Calculated properties

| Crystal | Symmetry | System | Theory | Remark | Result |
|---|---|---|---|---|---|
| V3GeC | Cmcm, orthorhombic | r2SCAN structure, axes a < c < b | HSE | - | Sharvin conductance per unit area through the (001) plane 0.599 ×10¹⁵ S/m²; Sharvin conductance per unit area through the (100) plane 0.351 ×10¹⁵ S/m²; Sharvin conductance per unit area through the (010) plane 0.384 ×10¹⁵ S/m²; Sharvin conductance per unit area through the (110) plane 0.353 ×10¹⁵ S/m²; Sharvin conductance per unit area through the (101) plane 0.425 ×10¹⁵ S/m²; Sharvin conductance per unit area through the (011) plane 0.571 ×10¹⁵ S/m² |
| gaseous VS2⁺ | - | triplet, rearranged, cation of: vanadium disulfide | ωB97X-D3(BJ) | - | ω_harm (mode 1 of 3, numbered by increasing wavenumber) 315 cm-1; ω_harm (mode 2 of 3, numbered by increasing wavenumber) 334 cm-1; ω_harm (mode 3 of 3, numbered by increasing wavenumber) 647 cm-1 |
| a free-standing (110) film of 5 cation layers cut from polar orthorhombic (Pca21) HfO2 | - | polar axis c, bare | r2SCAN+rVV10 | not checked against measurements | tensile surface stress along the 5.04 Å in-plane lattice vector (compression negative) -1.83 N/m; surface stress perpendicular to the 5.04 Å cell edge (tensile positive) 3.76 N/m; surface shear stress magnitude along the 5.04 Å cell vector 0.78 N/m |
| monolayer WSe2 with an adsorbed Ru_4 cluster | - | lowest flat-lying form | r2SCAN+rVV10 | - | shortest intracluster Ru–Ru distance 2.29 angstrom; d_min to surface Se 2.39 angstrom; sum of the Bader charges of the cluster atoms 0.37 e; net spin magnetization of the cluster by Hirshfeld partitioning 0.1 μB; adhesion energy of the cluster to the support, without cluster relaxation energy (positive = attractive) 2.66 eV |